Computed values

Within DFT (r2SCAN), tetragonal Y<sub>4</sub>H<sub>5</sub> in P-42m, #111 is found to have a density ρ of 4.25 g cm⁻³, an E<sub>hull</sub> (compound itself excluded from the hull) of 25 meV per atom, a cohesive energy of 3.77 eV atom⁻¹ and a DOS at the Fermi level of 0.25 per eV per atom.